Calculated properties

According to r2SCAN ΔSCF on r2SCAN+rVV10 geometries, a surface Hf atom (bonded to 6 O and H; 1.0 Å below the adsorbate-free surface's top heavy atom) beside reacted SiHMe3 (split into C3H9Si (on Hf and O) and H (on Hf)) on bare monoclinic HfO2(001) (coverage 0.95 per nm²) (remark: its lab check passed, but had no case like this; the surface is metastable, as it has a lower form; its calibration, in a metal, may not carry over; other products may be lower; less sure for a transition metal in a compound) has a Hf 4f7/2 binding energy (referenced to the vacuum level of the adsorbate-free surface, calibrated to one measured line) of 21.86 eV.